Q: What does DFT-PBEsol give for Zr₂FeKO₆ in Amm2, #38 (remark: not the ground state)?
A: The direction-averaged hole mass m_h (harmonic mean) is 2.066 m0 and the largest local magnetic moment (spin contribution) is 3.503 Bohr magnetons.

Task: estimate the DFT-PBEsol result for quartz (SiO₂) in P3₂21, #154 ((0001) plane strained biaxially by -1.2%) (remark: doubtful).
Answer: direction-averaged hole mass m_h (harmonic mean) 3.313 m0

Task: estimate the DFT-PBEsol result for PbTi₂Ba₃O₉ in Cmmm, #65.
Answer: direction-averaged hole mass m_h (harmonic mean) 1.272 m0

Task: estimate the DFT-PBE result for BiLiO₃ in R3̄c, #167 (remark: doubtful).
Answer: direction-averaged hole mass m_h (harmonic mean) 0.748 m0

Q: What does DFT-PBE give for Mg2SnSiP4 in C2?
A: The direction-averaged hole mass m_h (harmonic mean) is 0.339 m0.

Task: estimate the DFT-PBE result for Zr₂CaBaO₆ in P4/mmm, #123 (at 6 GPa) (remark: doubtful).
Answer: direction-averaged hole mass m_h (harmonic mean) 1.246 m0

Q: What does DFT-PBEsol give for Ge₂N₂O in Cc, #9 (+1% uniaxial strain parallel to [010])?
A: The direction-averaged hole mass m_h (harmonic mean) is 1.808 m0.

Q: What does PBE+D4 give for LiCs₂SbI₆ in Fm3̄m, #225 ((001) plane strained biaxially by +1.5%) (remark: doubtful)?
A: The direction-averaged hole mass m_h (harmonic mean) is 0.871 m0.

Q: What does LAK give for MoK₃I₆ in Fm3̄m, #225?
A: The direction-averaged hole mass m_h (harmonic mean) is 2.213 m0 and the largest local magnetic moment (spin contribution) is 2.536 Bohr magnetons.

Task: estimate the GFN1-xTB (tight binding) result for GaB7N8 in Imm2 (at 1.5 GPa) (remark: doubtful: the gap is so narrow that the bands may be inverted).
Answer: direction-averaged hole mass m_h (harmonic mean) 1.806 m0

Task: estimate the rVV10 result for Mo₃WS₃Te₅ in Cm, #8 (under +2.4% shear between [010] and [001]).
Answer: direction-averaged hole mass m_h (harmonic mean) 1.914 m0, ΔE vs. the undeformed cell 2.277 meV per atom and σ_shear 1.286 GPa

Q: What does DFT-PBEsol give for ordered AlP₀.₇₅As₀.₂₅ in Amm2, #38 ([010] axis strained by +2.4%, remaining dimensions unchanged)?
A: The direction-averaged hole mass m_h (harmonic mean) is 0.306 m0, the ΔE vs. the undeformed cell is 5.501 meV per atom and the uniaxial normal stress (compression negative) is 3.433 GPa.

Task: estimate the DFT-PBEsol result for SnSi₂O₆ in C222, #21 (remark: doubtful).
Answer: direction-averaged hole mass m_h (harmonic mean) 1.931 m0

Q: What does vdW-DF-cx give for Cu₃ScSe₃ in R3̄, #148 ((0001) plane strained biaxially by +3%)?
A: The direction-averaged hole mass m_h (harmonic mean) is 0.323 m0, the ΔE vs. the undeformed cell is 11.76 meV per atom and the average in-plane stress (tensile positive) is 3.204 GPa.

Q: What does DFT-PBE give for CSi₃O₈ in C2/m, #12?
A: The direction-averaged hole mass m_h (harmonic mean) is 1.613 m0.

Q: What does DFT-PBE give for SnGe2Si3N8 in C2 (remark: doubtful)?
A: The direction-averaged hole mass m_h (harmonic mean) is 1.419 m0.